{"formula": "charge-compensated Er-doped tetragonal HfO2 (P42/nmc) with Er on 6.25% of cation sites and vacancies on 1.56% of O sites", "case": "in-plane cell vectors of the polar phase's (001) plane scaled by -2% biaxial strain, own orientation of lowest energy, one special quasi-random Hf30Er2O63 cell", "xc": "r2SCAN+rVV10", "mean Born dynamical charge of Er [e]": 3.97, "mean Born dynamical charge of Hf [e]": 5.27, "mean Born dynamical charge of O [e]": -2.63}